* bare Pt(111), H2O adsorbed on a full inhibitor layer of 3-hexyne (bound by hexyne → C6H9* + ½ H2; 3.0 per nm²), 1.67 nm² cell, gas at 10 Pa: transition-state theory on rev-vdW-DF2//r²SCAN+rVV10 (remark: r2SCAN+rVV10 missed its lab check on layers' densities and losses) log₁₀ of the equilibrium fractional surface coverage of the undissociated molecule at 250 °C, reactions excluded -7.8